Q: What does RPBE on rescaled r²SCAN geometries give for brittle cleavage along a (111) sheet of As solutes occupying Cu lattice sites in copper (space group Fm-3m) (Γ_As = 4.52 nm⁻² (1 per 4 primitive 2D cells), cell charge q = 0, cleaved between atomic planes spaced by 2.06 Å) (remark: not checked against measurements)?
A: The rigid ΔW_sep per As atom (doped minus pure crystal) is -0.93 eV, the rigid-block cohesive strength estimated at the separation of maximum traction in r2SCAN is 13.3 GPa and the relative change in cohesive strength vs. the pure crystal (estimated at the r2SCAN peak-stress separation) is -23.4 %.